Within r2SCAN+rVV10, near-interface oxygen vacancy in a-SiO$_2$/a-InGaZnO$_4$, structural model 2 (5.4 Å into the amorphous SiO2 from interface 1, total charge 0, reaction: Si-Si + H2S → Si-SH + H-Si) (remark: one path at one site in one model; an end point may not be fully relaxed; more than one step, with one saddle converged; not checked against measurements) is found to have a saddle-point energy relative to the neutral site and H$_2$S at infinite separation of 1.82 eV.

An O atom (neighbours Ga at 1.83 Å (which has 4 O), Ga at 1.90 Å (3 O), In at 2.27 Å (6 O); 4.88 Å from the defect) at an O vacancy holding one H (charge 0; as H on metal; the missing O was bonded to 2 Ga and 1 Zn; nearest metals Ga at 1.9 Å, Zn at 2.5 Å, Ga at 2.9 Å, Ga at 3.0 Å and In at 3.6 Å) in amorphous InGaZnO4 was studied in LAK on r2SCAN geometries (remark: a learned potential made the glass; this form is never the stable one in HSE06), where its spin-up minus spin-down s-electron count in the atomic PAW sphere equals 0.003 electrons and its on-site p spin magnetisation within the PAW radius equals 0.060 electrons.

Within r2SCAN, antimony replacing platinum at the intrinsic stacking fault on the (111) plane in platinum (Fm$\bar{3}$m) (remark: not checked against measurements) is found to have a ΔE$_{seg}$ (site adjacent to the fault plane, nearest position, negative = segregation favored) of -0.192 eV.

Within HISS, Zr on the Si site (Zr$_\text{Si}$) in quartz (silica) (P3$_2$21) (total magnetic moment 0 μB for q = 0 and 1 μB for q = -1) (remark: the same atoms are lower as another defect; such values missed their lab check) is found to have an E$_{rel}$ (q = 0, from the q = -1 geometry) of 1.69 eV, a Huang–Rhys factor for lattice relaxation after the charge-state change -1 → 0, evaluated in charge state 0 of 62, an energy of the effective phonon mode at charge 0, 1D configuration coordinate for the 0/-1 transition of 23 meV, an energy of the effective phonon mode at charge -1, 1D configuration coordinate for the 0/-1 transition of 27 meV and an emission FWHM at 0 K for hole capture in charge state -1 of 0.62 eV.

the reaction BI* + H* → HI* + B* on Cu(111) was studied in RPBE//rev-vdW-DF2 (remark: not checked against measurements), where its reaction energy E$_{rxn}$, non-interacting separate adsorbates equals 2.07 eV.

acid hydrolysis of the Si–O bond in Si(OH)$_3$-OHf(OH)$_3$ (hafnium silicate cluster model) with H$_3$O⁺ in aqueous solution (microsolvated by 3 extra waters, 1 mol/L etchant, associative route) was studied in B3LYP-D4/C-PCM (remark: this method missed its lab check; the metal has fewer neighbors than in many solids, so may react far more easily than its film; the metal may hold too few waters; forms with a further bridge, which can be much lower, were left out), where its Gibbs free energy rise ΔG (25 °C, between the two barrier-defining points of ωB97M-V) equals 87.4 kJ/mol.

Within HSE06, wurtzite Al0.83Sc0.17N with La on 8.33% of the cation sites (stress-free, one quasi-random Al36Sc8La4N48 cell) is found to have a stiffened longitudinal acoustic velocity along c of 8.75 km/s.

Within RPBE, the Σ7 (321)[-111] symmetric tilt grain boundary in fcc Al (tension ⊥ GB, T = 0 K, fixed lateral cell, 52-site bicrystal, min. width 4.9 Å, GB–GB distance 14 Å, E$_{cut}$ 450 eV, ε vs. clean bicrystal length, tension > 0) is found to have a normal stress under 0% tensile strain of 0.4 GPa, a normal stress under 3% tensile strain of 3.0 GPa, a normal stress under 6% tensile strain of 4.8 GPa, a normal stress under 9% tensile strain of 6.2 GPa, a normal stress under 12% tensile strain of 7.1 GPa and a normal stress under 15% tensile strain of 7.9 GPa.

the aqueous cleavage of the Si-O bond of Si(OH)2-O in the ring Si(OH)2O(Si(OH)2O)3 (a cluster model of SiO2) by water (3 additional explicit water molecules, pure water, associative mechanism) was studied in LC-ωPBE-D3(BJ)/SMD//B3LYP-D4 (remark: this method missed its lab check), where its relative Gibbs energy of the pre-reactive complex (25 °C, separated reactants as zero) equals -9.6 kJ/mol, its activation free energy from the separated reactants to the first transition state (Si–O bond formation) at 25 °C equals 44.3 kJ/mol, its ΔG for forming the first intermediate, an adduct, from the separate reactants at 25 °C equals 36.6 kJ/mol, its ΔG of the second intermediate vs. separated reactants (adduct, 25 °C) equals 69.1 kJ/mol, its Gibbs free energy change at 25 °C from the isolated reactants to the third transition state (transfer of hydrogen) equals 71.2 kJ/mol and its G(INT3, adduct) − G(separated reactants) at 25 °C equals 63.0 kJ/mol.

The reaction [C5H7O2]* + Mo(CO)6 → [C5H7O2]Mo(CO)5* + CO at a full inhibitor layer of acetylacetone (enol) (bound by Hacac + NH2* → C5H7O2* + NH3; 3.4 per nm²) on amorphous Si3N4 with 4.3 NH2 and 4.3 NH per nm² (1.16 nm² cell) was studied in r2SCAN+rVV10 (remark: not checked against measurements; its edge-sharing tetrahedra may be unusually reactive; one patch of a glass that a learned potential made; the slab has a lower form), where its apparent activation energy relative to the separated reactants equals 0.65 eV, its ΔE‡ (from the adsorbed state) equals 1.16 eV, its ΔE$_{rxn}$ (separated reactants → adsorbed products) equals 0.30 eV and its E(separated products) − E(separated reactants) equals 0.29 eV.

Within HSE06-D3(BJ)//r2SCAN+rVV10, the reaction O-H* + GeH4 → O-GeH3* + H2 on OH-terminated amorphous HfO$_2$ (6.7 OH nm⁻²) (A = 1.19 nm² per cell) (remark: not checked against measurements; one patch of a glass that a learned potential made) is found to have a ΔE$_{rxn}$ (separated reactants → adsorbed products) of 0.14 eV, an E(separated products) − E(separated reactants) of 0.25 eV and a by-product desorption energy of 0.11 eV.

Within PBEsol on HSE06 geometries, the vacancy–N complex (V$_\text{O}$–N$_\text{O}$) in β-gallium oxide (charge 0, spin 1/2, on the O site with 3 Ga at a mean 1.91 Å and the O site with 4 Ga at a mean 2.01 Å, about Cs symmetry, nucleus: O with 3 Ga at 1.84 to 1.95 Å, 3.25 Å from the atom with the most spin, mean of 2 alike) (remark: this charge is never the stable one) is found to have a ¹⁷O hyperfine coupling (A$_{xx}$ + A$_{yy}$ + A$_{zz}$)/3 of -16.7 MHz, an axial component of the ¹⁷O hyperfine tensor, (A∥ − A$_{iso}$)/2 of -1.61 MHz, an electric quadrupole interaction constant eQV_zz/h of O-17 of 4.75 MHz and a spin density integrated over the atom's Voronoi cell of 0.021 electrons.

An In atom (bonded to 6 O; 3.72 Å from the defect) at an O vacancy (charge +2; the missing O was bonded to 3 In and 1 Zn; nearest metals In at 2.3 Å, In at 2.4 Å, In at 2.4 Å, Zn at 2.7 Å and Ga at 3.6 Å) in amorphous In-Ga-Zn-O (In:Ga:Zn = 4:1:1) was studied in LAK on r2SCAN geometries (remark: such values missed their lab check, which had only other elements; a learned potential made the glass; includes a lasting rearrangement of the glass), where its ¹¹⁵In quadrupolar coupling constant C_Q equals 214 MHz.

Within PBE0-D3(BJ)/SMD//B3LYP-D4, the aqueous cleavage of the Si-N bond of Si(NH2)2F-NHSiH3 (a cluster model of silicon nitride) by H2O2 (keeping its O-O bond) (microsolvated by 3 extra waters, 1 mol/L etchant, associative route) (remark: this method missed its lab check) is found to have a Gibbs energy of the fifth transition state relative to the separated reactants (Si-O forms, 25 °C) of 26.4 kJ/mol, a Gibbs energy change from the separated reactants to the fifth intermediate (adduct) at 25 °C of -28.7 kJ/mol, a free energy of the sixth intermediate, an adduct, with respect to the isolated reactants at 25 °C of -8.5 kJ/mol, a Gibbs energy of the seventh transition state relative to the separated reactants (H transfer, 25 °C) of 5.6 kJ/mol, a Gibbs free energy change ΔG from the free reactants to the 7th intermediate (adduct) at 25 °C of -2.0 kJ/mol and a Gibbs energy of the eighth transition state relative to the separated reactants (Si-N breaks, 25 °C) of 10.1 kJ/mol.

Within r2SCAN, an O atom (bonded to 3 In; 3.62 Å from the defect) at interstitial H (charge -1; as a hydroxyl; nearest metals Zn at 2.4 Å, Zn at 2.5 Å, In at 2.7 Å, In at 2.7 Å and In at 3.5 Å) in a-In-Zn-O (cation ratio In:Zn = 5:1) (remark: not checked against measurements; a learned potential made the glass; it may ionize in a larger cell; metals trap two of the electrons, and in HSE06 such forms are almost never as stable as charge +1; includes a lasting rearrangement of the glass; without the cell's charged background, about 0.2 eV higher per unit of positive charge; with the core hole its sign may differ) is found to have an O 1s binding energy shift in the initial-state approximation, relative to the O mean in the pristine film of -0.51 eV and a defect-induced initial-state shift in the O 1s binding energy of the same atom of -0.21 eV.

Within HSE06, Cr on the La site (Cr$_\text{La}$) in hexagonal lanthanum oxide (P$\bar{3}$m1) (lowest-energy configuration for each charge state) (remark: the supercell may bias an open shell's anisotropy; not checked against measurements) is found to have a formation energy change ΔE$_{form}$ at the VBM for defect charge +1 and a -1.5% hydrostatic change in cell volume of -12 meV, a formation energy change ΔE$_{form}$ at the VBM for defect charge +1 and a +1.5% hydrostatic change in cell volume of -8 meV, an E$_{form}$(ε$_{biax}$ = -2%) − E$_{form}$(ε$_{biax}$ = 0), (001) plane, q = +1, E$_F$ = E$_V$ of -393 meV, an E$_{form}$(ε$_{biax}$ = +2%) − E$_{form}$(ε$_{biax}$ = 0), (001) plane, q = +1, E$_F$ = E$_V$ of 337 meV, a formation energy at -1% strain under [100] uniaxial stress relative to the unstrained crystal, charge state +1, energetically most favourable orientation, Fermi level at the valence band maximum of -1 meV and a formation energy at +1% strain under [100] uniaxial stress relative to the unstrained crystal, charge state +1, energetically most favourable orientation, Fermi level at the valence band maximum of 41 meV.